GeMn2V (#123), (100) plane strained biaxially by -2.4% | LDA | density of states within about 0.2 eV of the Fermi level: 0.892 states/eV per atom | mean Fermi velocity: 2.340 10⁵ m/s | spin polarisation near the Fermi level: -38.28 % | largest spin moment on one atom: 0.484 μB
Ir8Ni (#139) | LDA | density of states within about 0.2 eV of the Fermi level: 1.038 states/eV per atom
CdGaPt4Y2 (#164) | LDA (VWN) | density of states within about 0.2 eV of the Fermi level: 0.435 states/eV per atom
AlP2Ti5Zr (#38) | GGA-PBEsol | density of states within about 0.2 eV of the Fermi level: 0.494 states/eV per atom